## LiCo$_2$Si (#225)
hybrid DFT (HSE06) results
atomic volume: 10 Å^3/atom

## ordered Mo$_{0.5}$W$_{0.5}$Fe$_3$ (#38), m/n superlattice, m = 1, n = 1
PET-OMat-S (machine-learned potential) results
atomic volume: 12 Å^3/atom

## Pt$_2$Co (#139)
DFT (LDA) results
atomic volume: 13 Å^3/atom

## ordered Hf$_{0.5}$Ti$_{0.5}$Cr$_2$ (#216), m/n superlattice, m = 1, n = 1
MS-B86bl results
atomic volume: 14 Å^3/atom

## CdSc$_2$O (#166)
DFT (PBEsol) results
atomic volume: 16 Å^3/atom

## Zr$_4$In$_2$AlGa (#65), m/n superlattice, m = 2, n = 2
DFT (r2SCAN) results
atomic volume: 21 Å^3/atom

## PtAlIn (#123), m/n superlattice, m = 2, n = 2
MS-B86bl results
atomic volume: 19 Å^3/atom

## MgCd$_2$Ga (#63)
DFT (PBEsol) results
atomic volume: 20 Å^3/atom

## Co3Ni3Pt2 (Pmmn), 2 + 2 superlattice
EAM (force field) results
atomic volume: 12 Å^3/atom

## TiIr$_2$Cu (#123)
DFT (PBEsol) results
atomic volume: 14 Å^3/atom

## Ti$_2$ON (#123)
SevenNet-0 (machine-learned potential) results
atomic volume: 10 Å^3/atom

## YHoGa$_4$ (#216), m/n superlattice, m = 1, n = 1
BEEF-vdW results
atomic volume: 20 Å^3/atom

## FeCoPt2Ni2 (P-6m2), 2 + 2 superlattice
DFT (PBEsol) results
atomic volume: 12 Å^3/atom

## Ag$_4$SiGeS$_2$Te$_4$ (#8), m/n superlattice, m = 2, n = 2
DFT (r2SCAN) results
atomic volume: 27 Å^3/atom

## MgCoNiIn (#216)
PET-OMat-S (machine-learned potential) results
atomic volume: 15 Å^3/atom

## TiNi5 (Cmmm)
r2SCAN+rVV10 results
atomic volume: 11 Å^3/atom